DFT results

beta-Cl₃Ti [P6₃/mcm] by r²SCAN => minimum principal-axis plasma energy ħω_p,min 0.32 eV, integrated solar absorptance A_sol of an optically flat surface 76 %, negative of the ratio of the real to the imaginary part of the permittivity at 633 nm 0.00, spectral reflectance at 633 nm 9 %, reflectivity difference ΔR between polarisations at λ = 633 nm 13 points
Ca₂N₃Sb [C2/m] by r2SCAN with independent particles and HSE06's gap, where absorption reaches 1 per μm => photon energy at α = 1 × 10⁴ cm⁻¹ 2.41 eV
MnRuP [P-62m] by r²SCAN => mass per unit volume 7.75 g cm⁻³, formation energy ΔE_cp relative to the most competing phases -148 meV atom⁻¹, cohesive energy of the solid 4.97 eV/atom, electronic DOS g(E_F) 0.27 per eV per atom
PoTe [Fm-3m] by r²SCAN => mass per unit volume 8.04 g cm⁻³, formation energy ΔE_cp relative to the most competing phases 51 meV atom⁻¹, cohesive energy of the solid 2.18 eV/atom, electronic DOS g(E_F) 0.56 per eV per atom
NaO₂Ta [R3m] by r²SCAN => hydrostatic piezoelectric strain constant 0.4 pC/N, minimum principal strain per unit electric field along the polar axis -0.2 pC/N, maximum shear piezoelectric coefficient 3.7 pC/N, maximum thickness-shear electromechanical coupling coefficient k² 0.7 %
Ca₂O₄Ti [Pbca] by r²SCAN => r2SCAN high-frequency relative permittivity 4.56
Sr3LuAlO6 [R-3c] by r²SCAN => formation energy from the elements -3.3 eV/atom
AcBiNb2O8 [C2] by G0W0@r2SCAN (with r2SCAN's spin-orbit coupling added) => computed direct QP gap (G₀W₀+SOC) 4.31 eV, computed E_g,dir − E_g (G0W0+SOC) 0.08 eV
CsKS₆V₂ [P1] by r²SCAN (remark: without LO-TO splitting) => highest Γ-point phonon frequency 522 cm⁻¹
ScBeB [P63/mmc] by r2SCAN, for the best-conducting or the mean polarisation (remark: above a zero of ε1 at 0.50 eV that is too damped to count) => energy ħω_pl of the lowest plasma resonance (highest-conductivity or mean polarisation) 17.91 eV
BeO [Pnnm] by r²SCAN => mass per unit volume 3.00 g cm⁻³, formation energy ΔE_cp relative to the most competing phases 12 meV atom⁻¹, cohesive energy of the solid 6.29 eV/atom; vs measured: BeO (P63mc): cohesive energy = 1172 kJ/mol (heats of formation); BeO (alpha, P63mc): density = 3.03 g/cm³ (300 K)
NaBiTe2 [R-3m] by HSE06 => formation energy from the elements -0.6 eV/atom
IrRuSb₂ [P2₁/m] by r²SCAN => formation energy from the elements -0.2 eV/atom
AlIn₂Pt₃ [P6/mmm] by r²SCAN => net magnetization 0.0 μB/atom
C₄CsCuO₄ [Cm] by r²SCAN => formation energy from the elements -0.8 eV/atom
CaF₆NaY [P3] by r²SCAN => atomic volume 12 Å³/atom